| Compound | Space group | Method | Remark | net magnetic moment μ [μB/atom] |
|---|---|---|---|---|
| TiTaN | P4/nmm | r²SCAN | - | 0.00 |
| Sr2Pd2Ag15 | R-3m | r²SCAN | - | 0.00 |
| calcium scandium oxide | Pmmn | r²SCAN | - | 0.00 |
| Pd$_4$GeSb | Pnma | r²SCAN | - | 0.00 |
| SrSCl | C2/m | r²SCAN+U | - | 0.00 |
| Li3Al2 | R-3m | optB86b-vdW | - | 0.00 |
| CsTlNiF$_6$ | Imma | r²SCAN+U | - | 0.00 |
| B33 ZrPd | - | optB86b-vdW | - | 0.00 |
| PdV$_2$O$_6$ | P4$_2$/mnm | r²SCAN+U | - | 0.00 |
| Hf$_2$Mn | Fd$\bar{3}$m | r²SCAN | - | 0.00 |
| Ho$_2$Rh$_3$Sn$_5$ | Cmc2$_1$ | r²SCAN | 4f moments left out | 0.00 |
| molybdenum oxide trifluoride | P2$_1$/c | HSEsol | the magnetic order is undecided | 0.20 |
| Rh$_3$Sn$_4$ | C2/m | r²SCAN | - | 0.00 |
| Mg$_2$MnPd$_6$ | P4$_2$/mnm | r²SCAN | the magnetic order is undecided | 0.50 |
| Cd(OH)Cl | P63mc | r²SCAN+D4 | - | 0.00 |
| Ca$_4$SiO$_6$ | R$\bar{3}$c | r²SCAN | - | 0.00 |